Simulation summary

Q: What does r2SCAN meta-GGA give for tetragonal Co2CuFe9 in #123?
A: The density is 8.13 g/cm³, the energy above competing phases is 44 meV/atom, the cohesive energy is 4.66 eV/atom and the states at Fermi level is 0.59 per eV per atom.

Q: What does r2SCAN meta-GGA give for the (100) surface plane of monoclinic Ca2Ga3HfO14Si2Y in #5 (against: SiC)?
A: The semilocal ionisation energy is 7.31 eV and the semilocal electron affinity is 2.57 eV.

Task: estimate the r2SCAN+rVV10 result for rhombohedral Ba2IP in #166.
Answer: magnetic moment 0.0 μB/atom

Task: estimate the r2SCAN meta-GGA result for Y3NiAl3TiO12 in Ia-3 (remark: the magnetic order is undecided).
Answer: magnetic moment 0.1 μB/atom